Calculated properties

Task: estimate the a mean-field microkinetic model on RPBE//rev-vdW-DF2 (worse than guessing on published processes) result for two-step (AB) thermal ALD of Rh on single-crystal Rh(111), A = RhF6, B = B2H6 (doses: 10 Pa for 2 s then 100 Pa for 10 s, with 5 s purges) (remark: this model missed its lab check; saturation is unsure, as dense layers rebuild the surface; no growth of Rh; that may be false, as this functional puts deposition too far uphill).
Answer: net Rh growth per cycle at 100 °C 0.00 atoms/nm²